Computed values

Pb4Cd3Te3Se4 in Cm | MS-B86bl (remark: doubtful: the gap is so narrow that the bands may be inverted) | hole conductivity effective mass (directional harmonic mean): 0.202 m_0
Sr₃As₂ in P-3m1 | WC | hole conductivity effective mass (directional harmonic mean): 0.247 m_0
ZnAs₂ in Pna2₁ | DFT (LDA) | hole conductivity effective mass (directional harmonic mean): 0.427 m_0; vs experiment: ZnAs2 (monoclinic, P21/c): hole mass = 2.45 m_e
Pb₆Te₃SeS₂ in Pmmm | HISS (remark: doubtful) | hole conductivity effective mass (directional harmonic mean): 0.107 m_0
Mo₂Se₃Te in C2/m, two-dimensional crystal, 1 layer | r2SCAN+D3(BJ) | hole conductivity effective mass (directional harmonic mean): 0.649 m_0
CaMgS2 in Cmcm | WC | hole conductivity effective mass (directional harmonic mean): 0.507 m_0
Hf₂SnS₂Se₄ in Cm | rev-vdW-DF2 (remark: doubtful: the gap is so narrow that the bands may be inverted) | hole conductivity effective mass (directional harmonic mean): 0.267 m_0
La₄H₃F₉ in Cm | DFT (LDA) (remark: doubtful) | hole conductivity effective mass (directional harmonic mean): 4.561 m_0
Cd4At7Cl in P1 | DFT (r2SCAN) | hole conductivity effective mass (directional harmonic mean): 0.592 m_0 | Hill-averaged shear modulus GH: 3.91 GPa | Hill Young's modulus EH: 9.95 GPa | maximum phonon frequency at Γ (simulation cell): 230.6 cm-1 | energy relative to the composition-weighted average of CdAt₂ and CdCl₂ in their I-42d forms: 5.433 meV per atom | isotropic Poisson ratio (VRH): 0.272
Cs₅F₄Cl in C2/m | DFT (LDA) (remark: doubtful) | hole conductivity effective mass (directional harmonic mean): 4.674 m_0
Ga₂Te₅ in C2/m | PBEsol+D3(BJ) (remark: doubtful) | hole conductivity effective mass (directional harmonic mean): 0.491 m_0
Al₅GaP₅As in P1 | r2SCAN+D3(BJ)-ATM | hole conductivity effective mass (directional harmonic mean): 0.327 m_0 | energy relative to the composition-weighted average of Ga₆P₅As and Al₆P₅As in their C2 forms: 3.293 meV per atom
CsTiO₆I in P312 | vdW-DF2 (remark: doubtful) | hole conductivity effective mass (directional harmonic mean): 3.163 m_0
InPO₄ in I-4 | DFT (r2SCAN) (remark: doubtful) | hole conductivity effective mass (directional harmonic mean): 4.312 m_0
W₃MoS₄Te₄ in Cm | SOGGA | hole conductivity effective mass (directional harmonic mean): 1.101 m_0
Zn₆SiGe₂O₁₂ in P1 | r2SCAN-L | hole conductivity effective mass (directional harmonic mean): 3.601 m_0
Ge2PN3 in P21 | DFT (r2SCAN) | hole conductivity effective mass (directional harmonic mean): 0.565 m_0
BaCaPdO3 in C2/c | revTPSS (remark: doubtful: the gap is so narrow that the bands may be inverted) | hole conductivity effective mass (directional harmonic mean): 1.964 m_0
Na₄InRh₃Se₈ in R-3m | hybrid DFT (HSE06) | hole conductivity effective mass (directional harmonic mean): 0.710 m_0 | energy relative to the composition-weighted average of NaRhSe₂ and NaInSe₂ in their R-3m forms: 17.06 meV per atom
BeAg2SiTe2Se2 in C2 | DFT-PBEsol | hole conductivity effective mass (directional harmonic mean): 0.255 m_0 | Hill-averaged shear modulus GH: 18.77 GPa | Hill Young's modulus EH: 50.73 GPa | maximum phonon frequency at Γ (simulation cell): 471.5 cm-1 | median energy of optical excitations: 3.990 eV | energy relative to the composition-weighted average of BeAg₂SiTe₄ and BeAg₂SiSe₄ in their I-4 forms: 14.57 meV per atom
LiTaO₂ in P6₃/mmc | DFT (LDA) | hole conductivity effective mass (directional harmonic mean): 0.650 m_0
Ti₄Au₄Al₃Tl in P-43m | DFT (r2SCAN) (remark: doubtful) | hole conductivity effective mass (directional harmonic mean): 0.902 m_0
Y3LuS4Te2 in C2 | HLE17 | hole conductivity effective mass (directional harmonic mean): 2.199 m_0
W₂S₃Se in Cm, two-dimensional crystal, 1 layer | optB88-vdW | hole conductivity effective mass (directional harmonic mean): 0.445 m_0
CdZn4SSe4 in I-4m2 | r2SCAN+SOC | hole conductivity effective mass (directional harmonic mean): 0.298 m_0
Au4SiGeO6 in P1 | DFT-PBEsol (remark: doubtful) | hole conductivity effective mass (directional harmonic mean): 1.132 m_0
Rb₂SiH₅F in I4mm | DFT (r2SCAN) | hole conductivity effective mass (directional harmonic mean): 1.568 m_0
NiV₂F₁₂ in P-1, two-dimensional crystal, 1 layer | r2SCAN+rVV10 (remark: doubtful) | hole conductivity effective mass (directional harmonic mean): 8.258 m_0
CdMgZnS3 in Pm | DFT-PBEsol | hole conductivity effective mass (directional harmonic mean): 0.510 m_0 | energy relative to the composition-weighted average of CdZn₂S₃ and CdMg₂S₃ in their R3m forms: 4.580 meV per atom
MgBeSn₂As₄ in I-4 | mBEEF | hole conductivity effective mass (directional harmonic mean): 0.182 m_0
Ca2V2O7 in C2/m | PBEsol+U (remark: doubtful) | hole conductivity effective mass (directional harmonic mean): 3.064 m_0
Mo2STe3 in Pmn21, sheet, 1 layer | r2SCAN+rVV10 (remark: doubtful) | hole conductivity effective mass (directional harmonic mean): 1.212 m_0